Calculated properties

Si$_{0.48}$Sr$_{0.29}$Ta$_{0.23}$O$_{1.07}$N$_{0.503}$ glass by hybrid DFT (HSE06) (remark: a learned potential made the glass) -> computed gap with tail states 3.750 eV
amorphous Si71Sc16Mg13 oxide by hybrid DFT (HSE06) (remark: a learned potential made the glass) -> computed gap with tail states 5.668 eV
(La$_2$O$_3$)$_{0.342}$(SiO$_2$)$_{0.658}$ glass by hybrid DFT (HSE06) (remark: a learned potential made the glass) -> computed gap with tail states 5.712 eV
(Al$_2$O$_3$)$_{0.45}$(Y$_2$O$_3$)$_{0.385}$(SiO$_2$)$_{0.165}$ glass by hybrid DFT (HSE06) (remark: a learned potential made the glass) -> computed gap with tail states 5.298 eV
amorphous Si69Al31 oxide by hybrid DFT (HSE06) (remark: a learned potential made the glass) -> computed gap with tail states 5.874 eV
(SiO$_2$)$_{0.78}$(Al$_2$O$_3$)$_{0.189}$(Sc$_2$O$_3$)$_{0.03}$ glass by hybrid DFT (HSE06) (remark: a learned potential made the glass) -> computed gap with tail states 5.491 eV
(SiO$_2$)$_{0.604}$(SrO)$_{0.292}$(Al$_2$O$_3$)$_{0.042}$(TiO$_2$)$_{0.062}$ glass by hybrid DFT (HSE06) (remark: a learned potential made the glass) -> computed gap with tail states 4.853 eV
Si$_{0.57}$Ta$_{0.43}$O$_{1.225}$N$_{0.66}$ glass by hybrid DFT (HSE06) (remark: a learned potential made the glass) -> computed gap with tail states 3.659 eV